First-principles data

| Formula | Method | Result |
|---|---|---|
| ScSi (010) (Cmcm)/Cu3NbS4 (110) (P-43m) junction | r2SCAN+rVV10 | minimum atom–atom distance between film and substrate 2.32 Å; interface dipole Δ -3.28 eV |
| Al (110) (Fm-3m)/MoO3 (100) (Pnma) junction | r2SCAN+rVV10 | minimum atom–atom distance between film and substrate 1.72 Å; interface dipole Δ -2.49 eV |
| Nb3Pt (100) (Pm-3n)/Cs2S (100) (Pnma) junction | r2SCAN+rVV10 | minimum atom–atom distance between film and substrate 2.56 Å; interface dipole Δ 4.12 eV |
| P63/m PrBr3(10-10) on F-43m GaAs(111)A, fit 2 | r2SCAN+rVV10 | minimum atom–atom distance between film and substrate 2.37 Å |
| W2C (010) (Pbcn)/Si (110) (Fd-3m) junction | r2SCAN+rVV10 | minimum atom–atom distance between film and substrate 1.87 Å; interface dipole Δ -0.542 eV |
| Fm-3m ZrN(100) on P63/mmc MnTe(10-10) | r2SCAN+rVV10 | minimum atom–atom distance between film and substrate 3.05 Å; interface dipole Δ -2.44 eV |
| Fm-3m Al(110) on R-3m SrCN2(01-12) | r2SCAN+rVV10 | minimum atom–atom distance between film and substrate 2.00 Å; interface dipole Δ 2.52 eV |
| Nb6C5 (110) (C2/m)/Ge2Sb2Te5 (0001) (P-3m1) junction | r2SCAN+rVV10 | minimum atom–atom distance between film and substrate 2.84 Å; interface dipole Δ -1.05 eV |
| Ti8Se3 (20-1) (C2/m)/AgGaSe2 (101) (I-42d) junction | r2SCAN+rVV10 | minimum atom–atom distance between film and substrate 2.47 Å; interface dipole Δ -1.14 eV |
| Fm-3m Cs2PbCl6(110) on P4/nmm AgLaOS(001), fit 2 | r2SCAN+rVV10 | minimum atom–atom distance between film and substrate 2.49 Å; interface dipole Δ 1.23 eV |
| TiGe2 (010) (Fddd)/CaI2 (0001) (P-3m1) junction | r2SCAN+rVV10 | minimum atom–atom distance between film and substrate 3.62 Å; interface dipole Δ 0.393 eV |
| Fd-3m YNi2(110) on I-42d ZnSnSb2(110) | r2SCAN+rVV10 | minimum atom–atom distance between film and substrate 2.37 Å; interface dipole Δ -0.528 eV |
| Ta (110) (Im-3m)/YGe3 (010) (Cmcm) junction | r2SCAN+rVV10 | minimum atom–atom distance between film and substrate 2.66 Å |
| Sn (100) (I41/amd)/LaScO3 (100) (Pnma) junction, coincidence cell 2 | r2SCAN+rVV10 | minimum atom–atom distance between film and substrate 2.19 Å; interface dipole Δ 0.978 eV |
| Au (110) (Fm-3m)/Cu3TaSe4 (110) (P-43m) junction, coincidence cell 2 | r2SCAN+rVV10 | minimum atom–atom distance between film and substrate 2.56 Å; interface dipole Δ 1.08 eV |
| Ir (100) (Fm-3m)/KAuO2 (010) (Pmmm) junction | r2SCAN+rVV10 | minimum atom–atom distance between film and substrate 3.45 Å; interface dipole Δ 2.81 eV |
| TbAs (100) (Fm-3m)/HfO2 (111) (P21/c) junction | r2SCAN+rVV10 | minimum atom–atom distance between film and substrate 2.24 Å; interface dipole Δ 0.0344 eV |
| Fm-3m Pt(100) on Fd-3m MgRh2O4(100) | r2SCAN+rVV10 | minimum atom–atom distance between film and substrate 2.01 Å; interface dipole Δ 0.654 eV |
| Cu (110) (Fm-3m)/GeO2 (110) (P42/mnm) junction | r2SCAN+rVV10 | minimum atom–atom distance between film and substrate 1.97 Å; interface dipole Δ -1.71 eV |
| Pt (111) (Fm-3m)/CeO2 (111) (Fm-3m) junction, coincidence cell 3 | r2SCAN+rVV10 | minimum atom–atom distance between film and substrate 2.04 Å; interface dipole Δ 1.20 eV |
| MoP (0001) (P-6m2)/BaO (100) (Fm-3m) junction | r2SCAN+rVV10 | minimum atom–atom distance between film and substrate 2.16 Å; interface dipole Δ 3.23 eV |
| NbAs (103) (I41md)/Mg2Sn (111) (Fm-3m) junction, coincidence cell 2 | r2SCAN+rVV10 | minimum atom–atom distance between film and substrate 2.61 Å; interface dipole Δ 1.59 eV |
| Ti (0001) (P63/mmc)/CaCO3 (0001) (R-3c) junction | r2SCAN+rVV10 | minimum atom–atom distance between film and substrate 1.99 Å; interface dipole Δ 4.26 eV |
| Fm-3m Al(100) on Fm-3m MgO(100) | r2SCAN+rVV10 | minimum atom–atom distance between film and substrate 1.85 Å; interface dipole Δ 1.26 eV |
| P21/m MoTe2(001) on Pmn21 Cu2MgSiSe4(110) | r2SCAN+rVV10 | minimum atom–atom distance between film and substrate 3.06 Å; interface dipole Δ -0.401 eV |
| Ti5Te4 (110) (I4/m)/BeTe (110) (F-43m) junction | r2SCAN+rVV10 | minimum atom–atom distance between film and substrate 3.36 Å; interface dipole Δ 0.149 eV |
| NbN (100) (Fm-3m)/BeO (10-10) (P63mc) junction | r2SCAN+rVV10 | minimum atom–atom distance between film and substrate 1.83 Å; interface dipole Δ -0.362 eV |
| Fm-3m Pb(110) on Ia-3 Tm2O3(110) | r2SCAN+rVV10 | minimum atom–atom distance between film and substrate 2.33 Å; interface dipole Δ 1.53 eV |
| LaMg (100) (Pm-3m)/Ba4As2O (001) (I4/mmm) junction | r2SCAN+rVV10 | minimum atom–atom distance between film and substrate 3.02 Å; interface dipole Δ 0.747 eV |
| MoC (10-11) (P-6m2)/SnO (001) (P4/nmm) junction | r2SCAN+rVV10 | minimum atom–atom distance between film and substrate 2.73 Å; interface dipole Δ 0.0730 eV |
| P4/mbm V3B2(100) on P42/mbc PdSe(001) | r2SCAN+rVV10 | minimum atom–atom distance between film and substrate 2.03 Å; interface dipole Δ -1.46 eV |
| NbGa3 (101) (I4/mmm)/Al2TiO5 (010) (Cmcm) junction | r2SCAN+rVV10 | minimum atom–atom distance between film and substrate 2.06 Å; interface dipole Δ -0.246 eV |